First-principles data

When LaAuIn5 (P4/mmm) is calculated with r2SCAN+SOC, the density of states within about 0.4 eV of the Fermi level is 0.413 states/eV per atom.

We ran AM05 on the (100) face of Ru3Ga2Al (Cmmm) (4.2 Å thick layer) and found that its density of states within about 0.2 eV of the Fermi level is 1.453 states/eV per atom.

When a (100) film of Y2Ni2Sn (about 7 Å thick (on the ordered crystal's own axes), with Pt for the outermost Ni) is calculated with vdW-DF-C09, the theoretical band gap is 0.00 eV.

When the (001) surface of NiCuTe (P4/nmm) (17.3 Å film) is calculated with r2SCAN+rVV10, the density of states within about 0.2 eV of the Fermi level is 0.531 states/eV per atom.

When the (11-20) face of BaCdOS (P6_3mc) (10.4 Å thick layer) is calculated with hybrid DFT (HSE06), the theoretical smallest direct gap is 3.150 eV.

When a neutral yttrium vacancy (8-fold site) in Y3RhZn2 (P4/mmm) (24-atom supercell, referenced to the pure elements) is calculated with DFT (r2SCAN), the defect formation energy is 2.43 eV.

When WGeAs (C2/m) is calculated with optB88-vdW (remark: doubtful: it includes the strain energy of another functional's geometry), the energy of formation is 0.08 eV per atom.

When a neutral Rh interstitial in SrRhGa6 (P4/mmm) (32-atom cell) is calculated with DFT-LDA, the density of states within about 0.4 eV of the Fermi level is 0.376 states/eV per atom.

When the (100) surface of ScHfSn (P4/nmm) (12.5 Å film) is calculated with rev-vdW-DF2, the density of states within about 0.2 eV of the Fermi level is 0.990 states/eV per atom.

When K2Li4LuScSb4 (C2/m) is calculated with DFT-LDA (remark: doubtful: it includes the strain energy of another functional's geometry), the energy of formation is -0.74 eV per atom.

We ran OFR2 on platinum-site aluminum in fluorite-type PtSn2 (Fm-3m) (1-in-8 replacement) (remark: doubtful) and found that its density of states within about 0.4 eV of the Fermi level is 0.421 states/eV per atom.

When the (001) surface of BiGaO3 (Pcca) (19.8 Å film) is calculated with HISS, the theoretical smallest direct gap is 3.599 eV.

When a neutral Ge vacancy (site 7 of 11) in Sn3Ge11 (R3m) (42-atom cell) is calculated with DFT (PBEsol), the density of states within about 0.4 eV of the Fermi level is 0.196 states/eV per atom.

When SiS (Cmc21) is calculated with r2SCAN+rVV10, the volume is 22.1 Å³ per atom.

When Sc2HfNbGe2 (P-4m2) is calculated with MS1, the density of states within about 0.4 eV of the Fermi level is 0.675 states/eV per atom.

We ran MACE-MPA-0 (machine-learned potential) on the (110) face of HfTi2Se (Cmcm) (9.9 Å thick layer) and found that its surface energy is 1.53 J/m².

We ran OFR2 on a (100) film of Sc5HfN4 (about 13 Å thick (on the ordered crystal's own axes), with Bi for the outermost Sc) and found that its density of states within about 0.2 eV of the Fermi level is 0.217 states/eV per atom.

We ran DFT (r2SCAN) on Ta4Ru2NiPdSn4 (I-4) and found that its mean electron mass is 0.65 electron masses.

When LiLa2O3H (Immm) is calculated with MACE-MPA-0 (machine-learned potential), the volume is 12.5 Å³ per atom.

We ran DFT (r2SCAN) on Sc3Rh2Ag (P4/mmm) and found that its lattice constant a is 3.193 Å, its lattice constant c is 10.42 Å, its density is 7.012 g/cm³, its mean distance to the nearest neighbour is 2.807 Å and its shortest distance between two atoms is 2.763 Å.

When gallium-site zinc in Sc2RhGa3 (P6_3/mmc) (1-in-18 replacement) is calculated with SG4 (remark: doubtful: the average over energy may be far from the value at the Fermi level itself, and can even change the other way), the density of states within about 0.4 eV of the Fermi level is 0.597 states/eV per atom.

We ran DFT (r2SCAN) on neutral nitrogen on the phosphorus site in In5NP4 (I-4) (30-atom supercell, referenced to the pure elements) and found that its defect formation energy is 1.34 eV.

When copper-site niobium in stannite Cu2CdSnSe4 (I-42m) (1-in-8 replacement) is calculated with WC (remark: doubtful: the moment doesn't fit the electron count, so bands are partly filled on this k-mesh), the net spin moment of the cell is 1.004 μB and the largest spin moment on one atom is 0.598 μB.

We ran DFT (r2SCAN) on the (11-20) surface of NaCd4P3 (R-3m) (6.5 Å film) and found that its mean distance to the nearest neighbour is 2.616 Å, its distance between the film's outermost nuclei is 4.826 Å and its shortest distance between two atoms is 2.488 Å.

We ran DFT (r2SCAN) on the (110) surface of Au3Sn2Sb2 (C2/m) (4.0 Å film) (remark: doubtful) and found that its density of states within about 0.2 eV of the Fermi level is 0.451 states/eV per atom.

We ran DFT (r2SCAN) on CeAg2In Heusler compound and found that its density of states within about 0.4 eV of the Fermi level is 0.681 states/eV per atom, its spin polarisation near the Fermi level is 40.36 % and its largest spin moment on one atom is 0.947 μB. Experimentally, CeAg2In (Fm-3m) has an ordered moment of 0.97 μB (L21 type (Heusler), for Ce, 2.2 K, neutron diffraction).

We ran r2SCAN+rVV10 on Ge substituting for Al in YIrAl4Si2 (P4/mmm) (1 in 16) and found that its density of states within about 0.4 eV of the Fermi level is 0.272 states/eV per atom.

When the (110) face of YScAg4 (P4/mmm) (10.1 Å thick layer) is calculated with DFT (r2SCAN), the mean distance to the nearest neighbour is 2.898 Å, the distance between the film's outermost nuclei is 8.062 Å and the shortest distance between two atoms is 2.844 Å.

We ran HISS+SOC on the (100) surface of InGa3Al2N6 (C2) (14.4 Å film) and found that its electron affinity is 3.38 eV.

We ran DFT (r2SCAN) on the (10-10) face of YPtSn (P-62m) (19.3 Å thick layer) and found that its surface energy is 1.37 J/m².

We ran r2SCAN+D3(BJ) on Ga2SeS (R3m) and found that its mean electron mass is 0.40 electron masses.

We ran rVV10 on VNbO4 (P-6m2) and found that its largest spin moment on one atom is 0.542 μB.